DFT results

| Crystal | System | Theory | Remark | Result |
|---|---|---|---|---|
| the reaction CHCHCHCHCCHCH* → CHCHCCHCCHCH* + H* on Al/Cu-terminated η2-CuAl(001) (axes b < c < a) | - | optB88-vdW//rev-vdW-DF2 | the same calculation in rev-vdW-DF2 missed its lab check | activation barrier from the adsorbed reactant 1.03 eV |
| the reaction Ir(cod)(Cp)* → Ir(cod)* + (Cp)* on Ir(111) precovered with 7.4 O per nm² | 1.61 nm² cell, cod: 1,5-cyclooctadiene | optB88-vdW//rev-vdW-DF2 | the same calculation in rev-vdW-DF2 missed its lab check on clean surfaces' barriers; DFT didn't follow the whole path | activation barrier from the adsorbed reactant 1.58 eV |
| the reaction Al(CH3CH(CH2)CH3)(hfac)* → Al(CH3CH(CH2)CH3)* + hfac* on Al/Cu-terminated θ-CuAl2(101) | hfac: hexafluoroacetylacetonate | optB88-vdW//rev-vdW-DF2 | the same calculation in rev-vdW-DF2 missed its lab check; the saddle has no imaginary mode on a rigid slab | activation barrier from the adsorbed reactant 1.39 eV |
| the reaction CH2CHCH2* → CH2CHCH* + H* on Ni-terminated δ-Ni2Si(100) (axes b < a < c) precovered with 11.5 Si per nm² | 1.05 nm² cell | r2SCAN+rVV10//rev-vdW-DF2 | the same calculation in rev-vdW-DF2 missed its lab check on clean surfaces' barriers; the surface itself rearranges; the barrier may be too high, as the path starts above the reactants' lowest state | activation barrier from the adsorbed reactant 1.48 eV |
| surface step Rh(CH3C(O)CHC(CH2)O)(acac)2* → Rh(acac)2* + CH3C(O)CHC(CH2)O* on the Rh(100) surface | acac: acetylacetonate | rev-vdW-DF2 | this method missed its lab check; close to its periodic image, so may depend on the cell's size; the barrier may be too low, as DFT didn't follow the whole path | activation barrier from the adsorbed reactant 1.00 eV |
| the reaction Ru(cymene)(tmm)* → Ru(CH2C(CH)CH2)(cymene)* + H* on Ru(0001) precovered with 1.9 tmm per nm² | 1.59 nm² cell, cymene: p-cymene, tmm: trimethylenemethane | RPBE//rev-vdW-DF2 | the barrier may be too low, as DFT didn't follow the whole path; the reactant is unbound in this method, so this means little | activation barrier from the adsorbed reactant 1.75 eV |
| the reaction Zr(C2H4)Cl3* → ZrCl3* + C2H4* on Al-terminated D023-ZrAl3(110) | - | RPBE//rev-vdW-DF2 | - | activation barrier from the adsorbed reactant 1.10 eV |
| the reaction CH3CH2CH2* → CH3CHCH2* + H* on Al/Ru-terminated RuAl(110) | - | optB88-vdW//rev-vdW-DF2 | the same calculation in rev-vdW-DF2 missed its lab check | activation barrier from the adsorbed reactant 0.11 eV |
| MoF5* dissociation to MoF4* + F* on F/Mo(110) with an initial coverage of 10.7 F atoms/nm² | slab cell with a surface area of 1.12 nm² | RPBE//rev-vdW-DF2 | the layer rearranges into a higher form than its reference, and a lower one may exist; an adsorbed state may be short-lived; it may split as it lands; the layer has a lower arrangement that the search missed | activation barrier from the adsorbed reactant 0.24 eV |
| the reaction Ta(CH3)(NH3)Cl2* → Ta(CH3)(NH2)Cl2* + H* on N-terminated ε-TaN(10-11) | - | rev-vdW-DF2 | this method missed its lab check | activation barrier from the adsorbed reactant 0.96 eV |
| the reaction Al(CH3CH(CH2)CH3)F2* → Al(CH3CH(CH2)CH3)F* + F* on Al-terminated NiAl(100) | - | RPBE//rev-vdW-DF2 | - | activation barrier from the adsorbed reactant 0.29 eV; energy of the transition state relative to the gas-phase reactant -1.46 eV |
| the reaction WBr5* → WBr4* + Br* on Si-terminated tetragonal WSi2(112) precovered with 7.2 H per nm² | 1.24 nm² cell | RPBE//rev-vdW-DF2 | the layer rearranges into a higher form than its reference, and a lower one may exist; the reactant is unbound in this method, so this means little; the top lies below the separated reactants or products | activation barrier from the adsorbed reactant -0.07 eV |
| bond-breaking step that turns adsorbed N(CH3)2 into adsorbed CH3NCH2 plus hydrogen adatom on Co/Si-terminated CoSi2(110) | - | RPBE//rev-vdW-DF2 | - | activation barrier from the adsorbed reactant 1.19 eV |
| reaction Hf(CH3O)(MeCp)2N* → Hf(MeCp)2N* + CH3O* on Hf/N-terminated HfN(100) | - | r2SCAN+rVV10//rev-vdW-DF2 | the same calculation in rev-vdW-DF2 missed its lab check | activation barrier from the adsorbed reactant 1.34 eV |
| MoO2Br2* dissociation into MoOBr2* and O* on the Si-terminated (112) surface of tetragonal MoSi2 with 8.1 preadsorbed Cl atoms per nm² | slab cell with a surface area of 1.24 nm² | RPBE//rev-vdW-DF2 | the surface itself rearranges; an adsorbed state may be short-lived; the layer has a lower arrangement that the search missed; the layer rearranges into a higher form than its reference, and a lower one may exist; may include a further rebuilding of the surface; the reactant is unbound in this method, so this means little | activation barrier from the adsorbed reactant 1.61 eV |
| elementary step SiICH3* + * → SiCH3* + I* on Mo5Si3(110) with Si termination | - | RPBE//rev-vdW-DF2 | - | activation barrier from the adsorbed reactant 0.30 eV |
| H-elimination step BH2OCH(CH2N(CH3)2)(CH3)(ad) → BHOCH(CH2N(CH3)2)(CH3)(ad) + H(ad) on Ni(111) | - | rev-vdW-DF2 | this method missed its lab check; a lower, chelated state may have been missed | activation barrier from the adsorbed reactant 0.01 eV |
| dissociation of adsorbed BH2OC(CF3)(CHC(CF3)(O)) into adsorbed BHOC(CF3)(CHC(CF3)(O)) and an adsorbed H atom on the (111) surface of Cu | - | r2SCAN+rVV10//rev-vdW-DF2 | the same calculation in rev-vdW-DF2 missed its lab check; a lower, chelated state may have been missed | activation barrier from the adsorbed reactant 0.13 eV |
| surface reaction cyclo[CH(SiCl2)CHCHCHCH](ads) → cyclo[CH(SiCl)CHCHCHCH](ads) + Cl(ads) on Ti5Si3(0001) with mixed Si/Ti termination | - | RPBE//rev-vdW-DF2 | the program warned about an electronic state; the path may rise further; only an estimate, as no saddle converged; the top lies below the separated reactants or products | activation barrier from the adsorbed reactant -0.11 eV |
| the reaction CH2CHCHC* → CHCHCHC* + H* on Ni/Si-terminated NiSi(010) (axes b < a < c) | - | optB88-vdW//rev-vdW-DF2 | the same calculation in rev-vdW-DF2 missed its lab check | activation barrier from the adsorbed reactant 0.94 eV |
| reaction SiH3N(CH3)2* → N(CH3)2* + SiH3* on Si-terminated C54-TiSi2(111) precovered with 1.7 C6H6 per nm² | slab cell with a surface area of 1.82 nm² | optB88-vdW//rev-vdW-DF2 | the same calculation in rev-vdW-DF2 missed its lab check on clean surfaces' barriers; the barrier may be too high, as the path starts above the reactants' lowest state | activation barrier from the adsorbed reactant 0.31 eV |
| the reaction SiH3N(CH3)2* → N(CH3)2* + SiH3* on Si-terminated PtSi(011) (axes b < a < c) precovered with 15.8 Si per nm² | 1.58 nm² cell | RPBE//rev-vdW-DF2 | the surface itself rearranges; the search may have missed a lower arrangement of the layer; DFT didn't follow the whole path | activation barrier from the adsorbed reactant 0.31 eV; energy of the transition state relative to the gas-phase reactant 0.40 eV; energy of the transition state less that on the clean surface, both relative to the gas 0.18 eV |
| CH3C(CH)(CH2)NH2* → CH3C(C)(CH2)NH2* + H* on Pt(111) | - | optB88-vdW//rev-vdW-DF2 | the same calculation in rev-vdW-DF2 missed its lab check | activation barrier from the adsorbed reactant 0.85 eV |
| the reaction SiClOCH3* → SiOCH3* + Cl* on Si-terminated ZrSi2(021) (axes c < a < b) | - | RPBE//rev-vdW-DF2 | - | activation barrier from the adsorbed reactant 0.62 eV |
| AlCl3* → AlCl2* + Cl*, Al/Sc-terminated Al3Sc(111), 2.5 acac nm⁻² precoverage | 2.03 nm² cell, acac: acetylacetonate | r2SCAN+rVV10//rev-vdW-DF2 | the same calculation in rev-vdW-DF2 missed its lab check on clean surfaces' barriers; the layer rearranges into a higher form than its reference, and a lower one may exist; the barrier may be too high, as the path starts above the reactants' lowest state | activation barrier from the adsorbed reactant 0.80 eV |
| the reaction CO* → C* + O* on Si-terminated NbSi2(10-12) precovered with 11.7 O per nm² | 1.53 nm² cell | RPBE//rev-vdW-DF2 | the surface itself rearranges; the layer rearranges into a higher form than its reference, and a lower one may exist; the layer has a lower arrangement that the search missed; may include a further rebuilding of the surface | activation barrier from the adsorbed reactant 0.75 eV |
| reaction Ti(NH3)CpCl* → Ti(NH2)CpCl* + H* on N/Ti-terminated TiN(100) | - | r2SCAN+rVV10//rev-vdW-DF2 | the same calculation in rev-vdW-DF2 missed its lab check | activation barrier from the adsorbed reactant 0.45 eV |